Calculated properties

2H-WSe2 in P63/mmc by rVV10 => mean electron mass 0.52 m_e
TaNbO5 in P2/m, +3.38% shear strain between [010] and [100] by GGA-PBEsol => mean electron mass 0.45 m_e
YTaO<sub>4</sub> in P2<sub>1</sub>, #4 by GGA-PBE => mean electron mass 1.58 m_e
W4S3Se5 in P3m1 by GFN1-xTB (tight binding) => mean electron mass 0.75 m_e
Ba<sub>2</sub>ZrTiO<sub>6</sub> in P4/mmm, #123, [110] axis strained uniaxially by +1.2% by GGA-PBE (remark: doubtful) => mean electron mass 0.73 m_e
YInF<sub>6</sub> in P4/mmm, #123, -1.5% isotropic strain within the (110) plane by r2SCAN+SOC => mean electron mass 0.59 m_e
BiScSe<sub>2</sub>Te in R3m, #160 by PBE+D3(BJ) (remark: doubtful) => mean electron mass 0.63 m_e
InSc<sub>2</sub>AlN<sub>4</sub> in P-4m2, #115, +1.5% isotropic strain within the (001) plane by GGA-PBEsol => mean electron mass 0.30 m_e
GeZr<sub>2</sub>SiO<sub>8</sub> in Cmm2, #35, fixed HfZr<sub>2</sub>SiO<sub>8</sub> cell by GGA-PBE => mean electron mass 0.57 m_e
Sn3S4Se2 in Cm, -2.25% biaxial strain in the (001) plane, other dimensions held by r2SCAN+D3(BJ) (remark: doubtful) => mean electron mass 0.36 m_e
Sr3HfSnO7 in I4mm, +1.5% biaxial strain in the (001) plane by GGA-PBEsol => mean electron mass 0.44 m_e
CdSn3O4, sheet by GGA-PBEsol => mean electron mass 3.06 m_e
HfSiO<sub>4</sub> in Cmmm, #65 by WC => mean electron mass 0.53 m_e
AgAuS in Cmcm, #63, +0.75% isotropic strain within the (001) plane by GGA-PBEsol => mean electron mass 0.11 m_e
Bi<sub>2</sub>AsPO<sub>8</sub> in C2, #5 by GGA-PBEsol => mean electron mass 0.88 m_e
Ga2PAs in Cm, -3% biaxial strain in the (100) plane by GLLB-SC => mean electron mass 0.35 m_e
BiBr in C2/m, #12 by r2SCAN+D4 => mean electron mass 0.22 m_e
cubic SbNa3 in Fm-3m by LDA => mean electron mass 0.04 m_e
CaPbHf<sub>2</sub>O<sub>6</sub> in Amm2, #38 by mBJ (remark: doubtful) => mean electron mass 1.37 m_e
K2TaNbO6 in R3m, at 4 GPa by GGA-PBEsol => mean electron mass 0.42 m_e
ZnNiC<sub>2</sub>O<sub>6</sub> in R-3, #148 by GGA-PBE (remark: doubtful) => mean electron mass 5.44 m_e
Sc<sub>2</sub>Ge<sub>2</sub>O<sub>5</sub> in P-3m1, #164 by r2SCAN+rVV10 => mean electron mass 0.59 m_e
Y<sub>3</sub>ScO<sub>6</sub> in R3, #146, under biaxial strain of +1% in the (10-10) plane, other dimensions fixed by LDA => mean electron mass 0.68 m_e
HfTi3O8 in Cmmm, +3% biaxial strain in the (010) plane by GFN1-xTB (tight binding) => mean electron mass 1.54 m_e
SnSi5C6 in P3m1 by PW91 => mean electron mass 0.43 m_e
HfZrTiSiO<sub>8</sub> in P2, #3, +2% isotropic strain within the (100) plane by GGA-PBEsol (remark: doubtful) => mean electron mass 1.09 m_e
InGaAl₄N₆ in P3m1, +2.4% biaxial strain in (112̄0), no Poisson relaxation by GGA-PBEsol => mean electron mass 0.25 m_e
NaMgF3 in Pnma, +4.5% uniaxial strain along [100] by PBE+D3 => mean electron mass 0.53 m_e
wurtzite GaP in P6<sub>3</sub>mc, #186 by WC => mean electron mass 0.18 m_e; vs measured: GaP (F-43m): electron mass = 0.25 m_e (n-type, cyclotron mass, B along [100], pulsed-field cyclotron resonance)
Cs<sub>4</sub>BaBr<sub>6</sub> in R-3c, #167, [11-20] axis strained uniaxially by +1.2% by r²SCAN => mean electron mass 0.40 m_e
Li8GeO6 in P63cm by LDA => mean electron mass 0.64 m_e
Ga<sub>2</sub>Al<sub>2</sub>AsSb<sub>3</sub> in R3m, #160, [0001] axis strained uniaxially by -2.25% by r²SCAN => mean electron mass 0.20 m_e